α-aluminium oxide (R-3c)
functional: DD-RSH-CAM
calculated band gap: 10.06 eV
expt.: band gap = 9.1 eV (corundum, 300 K, normal-incidence specular reflectance)

DyIn3O6 (Ia-3)
functional: hybrid DFT (HSE06)
remark: 4f levels left out
calculated least direct gap: 3.22 eV
calculated band gap with spin-orbit coupling: 3.16 eV

KB4CN3 (P63/mmc), neutral nitrogen vacancy defect
functional: DFT (r2SCAN)
change of the net moment by a vacancy: 1 μB

Ni3Se8 (R-3)
functional: DFT (r2SCAN)
formation energy: -0.23 eV per atom

PdCu4ZnSb (P4/nmm)
functional: DFT (r2SCAN)
volume: 14.1 Å³ per atom

W2O3 (R-3c), (0001) surface
functional: r2SCAN+U
surface energy: 1.80 J/m²

BiGeBO5 (P31)
functional: DD-RSH-CAM with spin-orbit coupling
calculated excess of the least direct gap over the band gap by DD-RSH-CAM: 0.14 eV

WSi (P4/nmm), (001) facet
functional: DFT (r2SCAN)
work function: 4.21 eV

Nb2VO3 (P4/mmm)
functional: DFT (r2SCAN)
formation energy: -2.19 eV per atom

Cu3Mg2SbO6 (C2/m)
functional: DFT (r2SCAN)
formation energy: -1.71 eV per atom

Na4Fe5Ge4Si3O24 (P1)
functional: r2SCAN+U
net magnetic moment: 0.15 μB per atom

W4(AsN2)(N3)23 (P1)
functional: HSE06+D3
net magnetic moment: 0.00 μB per atom

Ni8Zn8B (I4/mmm), slab: large
functional: DFT (r2SCAN)
remark: +0.72 eV on another face
adsorption energy of H2O less that of NH3 by r2SCAN: 0.31 eV

MgBeTe2 (I-42d)
functional: G0W0 with spin-orbit coupling
calculated band gap: 3.31 eV

AgMgInSe3 (Cm), neutral silver vacancy defect
functional: r2SCAN+rVV10
change of the net moment by a vacancy: 0.00 μB

W31N48 (C2)
functional: DFT (r2SCAN)
density: 12.20 g/cm³
energy above competing phases: 101 meV/atom
cohesive energy: 6.49 eV/atom
states at Fermi level: 0.17 per eV per atom

CoGe2As4 (P-3m1)
functional: DFT (r2SCAN)
formation energy: -0.03 eV per atom

LiIr2Sn2Ge2 (R-3m)
functional: DFT (r2SCAN)
shear modulus: 20 GPa
Young's modulus: 57 GPa

Ta2Co3Si (P63/mmc)
functional: DFT (r2SCAN)
density: 12.55 g/cm³
energy above competing phases: 14 meV/atom
cohesive energy: 6.19 eV/atom
states at Fermi level: 0.91 per eV per atom

IrAsSe (Pca21)
functional: r2SCAN+rVV10
volume: 17.6 Å³ per atom

Ga4Al12As15Te (I-43m)
functional: DFT (r2SCAN)
shear modulus: 32 GPa
Young's modulus: 84 GPa

Nb5Re2Os (I4/mmm)
functional: DFT (r2SCAN)
net magnetic moment: 0.00 μB per atom

LiGaSn2O6 (Pnn2)
functional: DD-r2SCANH with spin-orbit coupling
calculated band gap: 5.22 eV

Nb5O4 (I4/m)
functional: DFT (PBEsol)
net magnetic moment: 0.00 μB per atom